Simulation summary

chalcopyrite MgSiAs2, Cl-for-As substitution (Cl_As), doped with 3.12% chlorine
functional: HSE06+SOC
max. abs. orbital moment on a single atom: 0.000 μ_B

KReBr6 (R-3), Mn-for-Re substitution (Mn_Re), 1 out of 4
functional: r2SCAN+SOC
max. abs. orbital moment on a single atom: 0.105 μ_B

Fe3Al (Fm-3m), Ga substituting for Fe (next to 8 Fe), 16.7% Ga
functional: PBEsol+SOC
max. abs. orbital moment on a single atom: 0.053 μ_B

MgCd6ZnSe8 (I-4m2), As-for-Se substitution (As_Se) (next to 3 Cd and 1 Mg), 1 out of 16
functional: PBEsol+SOC
max. abs. orbital moment on a single atom: 0.020 μ_B